{"formula": "GeO₂/Ge(110) heterostructure", "case": "interface number 1", "xc": "TASK", "remark": "one small model of the interface; the same calculation in HSE06 missed its lab check", "valence band offset (VBM of Ge less that of amorphous GeO2) [eV]": 2.75, "conduction band offset (CBM of amorphous GeO2 less that of Ge) [eV]": 1.75}
{"formula": "SiO₂/Si(110) heterostructure", "case": "interface number 2", "xc": "r2SCAN", "remark": "one small model of the interface; the same calculation in HSE06 missed its lab check", "valence band offset (VBM of Si less that of amorphous SiO2) [eV]": 3.02, "conduction band offset (CBM of amorphous SiO2 less that of Si) [eV]": 2.58}
{"formula": "stack of orthorhombic HfO2(100) on amorphous Al2O3", "case": "interface number 1", "xc": "HISS", "remark": "one small model of the interface; the same calculation in HSE06 missed its lab check", "valence band offset (VBM of orthorhombic HfO2 less that of amorphous Al2O3) [eV]": -0.34, "conduction band offset (CBM of amorphous Al2O3 less that of orthorhombic HfO2) [eV]": -0.07}
{"formula": "a stack of HfO2 on In-terminated InAs(001)", "case": "interface 2, the lower cation-terminated (001) face of InAs against HfO2", "xc": "HISS", "remark": "one small model of the interface; the same calculation in HSE06 missed its lab check", "valence band offset (VBM of InAs less that of amorphous HfO2) [eV]": 2.64, "conduction band offset (CBM of amorphous HfO2 less that of InAs) [eV]": 3.16}
{"formula": "a stack of amorphous SiO2 on β-Ga2O3(010)", "case": "interface 1", "xc": "HISS", "remark": "one small model of the interface; the same calculation in HSE06 missed its lab check", "valence band offset (VBM of β-Ga2O3 less that of amorphous SiO2) [eV]": 0.56, "conduction band offset (CBM of amorphous SiO2 less that of β-Ga2O3) [eV]": 2.62}
{"formula": "a stack of SiO2 on Si3N4", "case": "interface 2", "xc": "HSE06", "remark": "one small model of the interface; this method missed its lab check", "valence band offset (VBM of amorphous Si3N4 less that of amorphous SiO2) [eV]": 2.33, "conduction band offset (CBM of amorphous SiO2 less that of amorphous Si3N4) [eV]": 0.70}
{"formula": "ML HfS₂ atop polar ML CuInP₂S₆", "case": "√3×√3/1×1 supercell, twist angle 30°, polar layer strained to match, its polarization pointing toward HfS₂, which is on its Cu side", "xc": "HSE06 on r²SCAN+rVV10 geometries", "remark": "not checked against measurements", "valence band offset (HfS2's edge minus the polar layer's) [eV]": -0.464, "valence band edge of HfS2 relative to the vacuum below the polar layer [eV]": -7.648, "conduction band offset (HfS2's edge minus the polar layer's) [eV]": -0.880, "conduction band edge of HfS2 relative to the vacuum below the polar layer [eV]": -5.556}
{"formula": "a stack of amorphous HfO2 on amorphous SiO2 (model 2)", "case": "interface 1", "xc": "HISS", "remark": "one small model of the interface; the same calculation in HSE06 missed its lab check", "valence band offset (VBM of amorphous HfO2 less that of amorphous SiO2) [eV]": 1.03, "conduction band offset (CBM of amorphous SiO2 less that of amorphous HfO2) [eV]": 1.16}
{"formula": "stack of Al2O3 on In-terminated InP(001)", "case": "interface 2, the lower cation-terminated (001) face of InP against Al2O3", "xc": "HISS", "remark": "one small model of the interface; the same calculation in HSE06 missed its lab check", "valence band offset (VBM of InP less that of amorphous Al2O3) [eV]": 1.76, "conduction band offset (CBM of amorphous Al2O3 less that of InP) [eV]": 3.05}
{"formula": "2D heterojunction of monolayer PtS₂ and polar α-In₂Se₃-structured monolayer Ga₂S₃", "case": "(1×1)/(1×1) cell, lattice mismatch taken up by the polar layer, its dipole and fourfold-coordinated side facing PtS₂", "xc": "optB86b-vdW", "remark": "not checked against measurements", "valence band offset (PtS2's edge minus the polar layer's) [eV]": -0.762, "valence band edge of PtS2 relative to the vacuum below the polar layer [eV]": -7.560, "conduction band offset (PtS2's edge minus the polar layer's) [eV]": -0.883, "conduction band edge of PtS2 relative to the vacuum below the polar layer [eV]": -5.957}
{"formula": "a-HfO₂ film on a-In₂O₃", "case": "interface number 1", "xc": "HSE06", "remark": "one small model of the interface; this method missed its lab check", "valence band offset (VBM of amorphous In2O3 less that of amorphous HfO2) [eV]": 0.30, "conduction band offset (CBM of amorphous HfO2 less that of amorphous In2O3) [eV]": 3.22}
{"formula": "monolayer MoS2 on a polar monolayer of CuInP2Se6", "case": "2×2 on 1×1 cells, the polar layer strained to fit, the polar layer's dipole away from MoS2, which lies on its side without the Cu", "xc": "HSE06 on r²SCAN+rVV10 geometries", "remark": "not checked against measurements", "valence band offset (MoS2's edge minus the polar layer's) [eV]": 0.007, "valence band edge of MoS2 relative to the vacuum below the polar layer [eV]": -5.938, "conduction band offset (MoS2's edge minus the polar layer's) [eV]": 0.003, "conduction band edge of MoS2 relative to the vacuum below the polar layer [eV]": -3.799}
{"formula": "stack of SiO2 on 3C-SiC(001)", "case": "interface number 2", "xc": "TASK", "remark": "one small model of the interface; the same calculation in HSE06 missed its lab check", "valence band offset (VBM of 3C-SiC less that of amorphous SiO2) [eV]": 1.92, "conduction band offset (CBM of amorphous SiO2 less that of 3C-SiC) [eV]": 4.58}
{"formula": "stack of amorphous SiO2 on rutile SnO2(101)", "case": "interface number 1", "xc": "r2SCAN", "remark": "one small model of the interface; the same calculation in HSE06 missed its lab check", "valence band offset (VBM of rutile SnO2 less that of amorphous SiO2) [eV]": -0.10, "conduction band offset (CBM of amorphous SiO2 less that of rutile SnO2) [eV]": 4.68}
{"formula": "a stack of monoclinic ZrO2(001) on amorphous SiO2", "case": "interface 1", "xc": "HISS", "remark": "one small model of the interface; the same calculation in HSE06 missed its lab check", "valence band offset (VBM of monoclinic ZrO2 less that of amorphous SiO2) [eV]": 0.62, "conduction band offset (CBM of amorphous SiO2 less that of monoclinic ZrO2) [eV]": 1.89}
{"formula": "a stack of SiO2 on Ge(001)", "case": "interface 2", "xc": "HISS", "remark": "one small model of the interface; the same calculation in HSE06 missed its lab check", "valence band offset (VBM of Ge less that of amorphous SiO2) [eV]": 4.27, "conduction band offset (CBM of amorphous SiO2 less that of Ge) [eV]": 3.34}